cubic Y6Al2O in Fm-3m, no. 225 by MS-B86bl -> DOS near E_F (about ±0.2 eV) 0.851 states/eV per atom